Calculated properties

We ran HSEsol on a neutral molybdenum-on-tungsten antisite (next to 4 Mo and 4 W) in ordered W0.75Mo0.25 (P4/mmm) (32-atom simulation cell) and found that its DOS within ~0.4 eV of EF is 0.355 states/eV per atom.

When Mo5 Ta4 (Fmmm) is calculated with DFT (LDA), the DOS within ~0.4 eV of EF is 0.616 states/eV per atom.

When substitutional nickel on the cobalt site (site 3 of 3) in Al6 Co5 Ru1 (Cmmm) (doped with 10% nickel) is calculated with DFT-HSE06, the DOS within ~0.4 eV of EF is 0.154 states/eV per atom.

We ran HSEsol on N1 Ni2 Si2 Sr1 (I4/mmm) and found that its DOS within ~0.4 eV of EF is 0.254 states/eV per atom.

We ran DFT-r2SCAN on a neutral nitrogen-on-carbon antisite in C1 Hf3 N2 (P-1) (24-atom simulation cell) and found that its DOS within ~0.4 eV of EF is 0.258 states/eV per atom.

We ran DFT-PBEsol on substitutional bismuth on the antimony site (site 1 of 2) in Sb5 Sc8 Sn1 (I-4) (1 of 10 replaced) and found that its DOS within ~0.4 eV of EF is 0.919 states/eV per atom.

We ran DFT-HSE06 on Cu substituting for Co in Mo2Rh3Co3 (P-6m2) (1 in 9) and found that its DOS within ~0.4 eV of EF is 0.429 states/eV per atom, its spin polarisation in the vicinity of the Fermi level is 3.66 %, its total spin moment per cell is 13.23 Bohr magnetons and its maximum local spin moment is 2.141 Bohr magnetons.

When a neutral germanium vacancy in Ge3 Ir2 Ti3 (P-62m) (24-atom simulation cell) is calculated with MS0 (remark: doubtful: the cell isn't fully relaxed), the DOS within ~0.4 eV of EF is 0.610 states/eV per atom.

We ran r2SCAN+SOC on substitutional manganese on the titanium site (8-fold site) in Ge3 O1 Ti5 (P6_3/mcm) (1 of 20 replaced) and found that its DOS within ~0.4 eV of EF is 0.565 states/eV per atom.

When Sn substituting for In (4-fold site) in CaIn5O8 (F-43m) (1 in 20) is calculated with optB88-vdW, the DOS within ~0.4 eV of EF is 0.079 states/eV per atom.

We ran DFT-PBEsol on 6H-BaFeO3 and found that its DOS within ~0.4 eV of EF is 0.258 states/eV per atom, its spin polarisation in the vicinity of the Fermi level is -55.93 % and its maximum local spin moment is 3.419 Bohr magnetons.

When V2S (P4/nmm) is calculated with vdW-DF2, the DOS within ~0.4 eV of EF is 0.730 states/eV per atom.

We ran DFT-PBEsol on Mn substituting for Bi in Au6Sn2Bi (C2/c) (1 in 4) and found that its DOS within ~0.4 eV of EF is 0.384 states/eV per atom, its spin polarisation in the vicinity of the Fermi level is -2.03 %, its total spin moment per cell is 4.167 Bohr magnetons and its maximum local spin moment is 4.153 Bohr magnetons.

We ran DFT-r2SCAN on Al2 Co2 Hf1 Ir2 Mn1 (P-4m2) and found that its DOS within ~0.4 eV of EF is 0.235 states/eV per atom, its spin polarisation in the vicinity of the Fermi level is 51.00 % and its maximum local spin moment is 3.410 Bohr magnetons.

When Li substituting for Nb in NbS (P-3m1) (1 in 18) is calculated with vdW-DF-C09, the DOS within ~0.4 eV of EF is 0.569 states/eV per atom.

We ran DFT-PBEsol on Np4 O3 S1 (Pm-3m) (remark: doubtful) and found that its DOS within ~0.4 eV of EF is 2.062 states/eV per atom and its spin polarisation in the vicinity of the Fermi level is 74.58 %.

When substitutional palladium on the platinum site (next to 10 Pt and 2 W) in Pt8 W1 (I4/mmm) (1 of 24 replaced) is calculated with DFT-PBEsol, the DOS within ~0.4 eV of EF is 0.816 states/eV per atom.

We ran DFT-HSE06 on a neutral carbon vacancy (next to 4 Hf and 2 V) in C6 Hf4 Ta1 V1 (P1) (36-atom simulation cell) and found that its DOS within ~0.4 eV of EF is 0.200 states/eV per atom.

When a neutral silicon vacancy (site 2 of 3) in C8 Mo1 Si3 Ta4 (P3m1) (48-atom simulation cell) is calculated with vdW-DF3-opt1, the DOS within ~0.4 eV of EF is 0.388 states/eV per atom.

When Ge1 Si5 V1 W2 (I4mm) is calculated with HISS, the DOS within ~0.4 eV of EF is 0.185 states/eV per atom.

We ran r2SCAN+SOC on substitutional antimony on the phosphorus site (next to 3 Al and 1 In) in Al5 In1 N3 P3 (P3m1) (1 of 12 replaced) and found that its DOS within ~0.4 eV of EF is 0.095 states/eV per atom.

We ran DFT-HSE06 on a neutral Nb vacancy in Ta3Nb2 (I4/mmm) (25-atom cell) and found that its DOS within ~0.4 eV of EF is 1.124 states/eV per atom.

We ran HSE06+D3(BJ) on substitutional tantalum on the niobium site (site 2 of 2) in ordered NbWS2.5Te1.5 (P3m1) (1 of 6 replaced) and found that its DOS within ~0.4 eV of EF is 0.378 states/eV per atom.

When a neutral C interstitial in BaAu3Si (I4mm) (25-atom cell) is calculated with DFT-HSE06, the DOS within ~0.4 eV of EF is 0.323 states/eV per atom.

We ran DFT-r2SCAN on a neutral germanium-on-cobalt antisite in Co2 Ga1 Ge1 (Fm-3m) (32-atom simulation cell) and found that its DOS within ~0.4 eV of EF is 0.313 states/eV per atom, its spin polarisation in the vicinity of the Fermi level is 2.79 %, its total spin moment per cell is 11.68 Bohr magnetons and its maximum local spin moment is 0.909 Bohr magnetons.

When a neutral titanium-on-silicon antisite (site 2 of 2) in C5 Mo1 Si2 Ti2 (R3m) (40-atom simulation cell) is calculated with DFT-HSE06, the DOS within ~0.4 eV of EF is 0.202 states/eV per atom.

When Rh substituting for Pt in Pt2In3 (P-3m1) (1 in 12) is calculated with mBEEF, the DOS within ~0.4 eV of EF is 0.244 states/eV per atom.

When a neutral H interstitial in LuCr4Al8 (I4/mmm) (26-atom cell) is calculated with mBEEF, the DOS within ~0.4 eV of EF is 0.501 states/eV per atom, the spin polarisation in the vicinity of the Fermi level is -11.68 % and the maximum local spin moment is 1.146 Bohr magnetons.

When HfZrCSb (P-3m1) is calculated with SG4, the DOS within ~0.4 eV of EF is 0.469 states/eV per atom.

We ran HISS on a neutral Nb-on-Ta antisite in TaNbRu5Co (P4/mmm) (32-atom cell) and found that its DOS within ~0.4 eV of EF is 0.794 states/eV per atom.

When substitutional palladium on the iron site (next to 8 Fe) in D03 Fe3Ga (1 of 24 replaced) is calculated with DFT-PBEsol, the DOS within ~0.4 eV of EF is 1.020 states/eV per atom, the spin polarisation in the vicinity of the Fermi level is -30.52 %, the total spin moment per cell is 45.48 Bohr magnetons and the maximum local spin moment is 2.412 Bohr magnetons.

We ran DFT-r2SCAN on Ag1 Pt6 Zr1 (P4/mmm) and found that its DOS within ~0.4 eV of EF is 0.769 states/eV per atom.